r2SCAN meta-GGA run on Sr2ZnO3 in C2/c, (001) surface, 5.9 Å film finished: γ_surf = 1.13 J m-2
EAM (force field) run on Mo8Ta in I4/mmm finished: lowest zone-centre optic mode frequency (negative when imaginary) = 112.5 cm^-1
HSE06 hybrid DFT run on CoNi2Sn4 in C2/m finished: theoretical energy gap = 0.00 eV
RS-DDH run on Nb2Ba2O7 in P21, Sc_Ba defect (12-fold site), 1/8 substitution finished: theoretical gap between the highest occupied and lowest unoccupied levels = 0.000 eV
MS-PBEl run on LaPdSi in P63/mmc, (11-20) surface, 8.4 Å film finished: DOS within ~0.2 eV of EF = 0.951 states/eV per atom
HSE06 hybrid DFT run on Ga3In3As4Sb2 in Pm, neutral V_As defect (site 3 of 4), relative to the pure elements, supercell of 24 atoms finished: formation energy = 2.35 eV
r2SCAN meta-GGA run on W2Nb3TaC3 in P3m1, neutral Ta_W defect (site 1 of 2), relative to the pure elements, supercell of 36 atoms finished: formation energy = -0.94 eV
DFT (PBEsol) run on Ga3Al4As2Sb5 in P1, neutral Al vacancy (site 2 of 4), 28-atom cell, from the pure elements finished: formation energy = 2.14 eV
r2SCAN meta-GGA run on Ag3Sc2Mg2 in R-3m finished: DOS within ~0.2 eV of EF = 0.499 states/eV per atom
HSE12s run on InHf2C in R3m, (11-20) facet, 9.8 Å thick film finished: DOS within ~0.2 eV of EF = 0.579 states/eV per atom
HSE06 hybrid DFT run on TaNbNi in Fmmm, Pt substituting for Ni, 1 in 12 finished: DOS within ~0.4 eV of EF = 0.715 states/eV per atom
r2SCAN+SOC run on Al4Ga3N3As4 in Imm2 finished: DOS within ~0.4 eV of EF = 0.096 states/eV per atom
HSE06 hybrid DFT run on CsAgCl2 in P4/nmm, (100) surface, 7.4 Å film finished: ionization energy = 6.18 eV
HSE06 hybrid DFT run on SnPt4 in I4/m, (110) facet, 8.9 Å thick film (remark: doubtful: it includes the strain energy of another functional's geometry) finished: γ_surf = 1.77 J m-2
DFT (PBEsol) run on Mo2WSi6 in Fmmm, (001) facet, 13.6 Å thick film finished: work function φ = 4.25 eV
HSE06 hybrid DFT run on BaPtN in P42/mmc, neutral O interstitial, 24-atom cell finished: DOS within ~0.4 eV of EF = 0.264 states/eV per atom
HSE06 hybrid DFT run on Pd7Mo in I4/mmm, (100) facet, 3.9 Å thick film finished: theoretical energy gap = 0.00 eV
DFT (PBEsol) run on BaAu2SiSe4 in I222, Ga substituting for Si, 1 in 4 finished: substitution energy E_sub = -0.19 eV
DFT-LDA run on Sc2Ga2GeO8 in C2/m, neutral Sc vacancy, 26-atom cell (remark: doubtful: the moment doesn't fit the electron count, so bands are partly filled on this k-mesh) finished: net spin magnetisation per cell = 1.933 μB, max. atomic spin moment ms = 0.641 μB
r2SCAN meta-GGA run on Ga3Pd4Ca2Sb in P-4m2 finished: a-axis lattice constant = 4.385 angstrom, c = 10.27 angstrom
vdW-DF-cx run on RhSr3N3 in P63/m, neutral Sr_i defect, 28-atom host supercell finished: DOS within ~0.4 eV of EF = 0.627 states/eV per atom
DFT (PBEsol) run on MgY2ScC in P4/mmm, neutral Mg-on-Y antisite, 40-atom cell, from the pure elements finished: formation energy = 1.04 eV
DSH run on Mg5S4Se in I4/mmm finished: theoretical widest band gap in the vicinity of the Fermi level = 4.017 eV, theoretical gap between the highest occupied and lowest unoccupied levels = 4.017 eV
MACE-MPA-0+D3(BJ) (machine-learned potential) run on In3AlPAs3 in Pmm2, Ga substituting for Al, 1 in 4 finished: substitution energy E_sub = 0.32 eV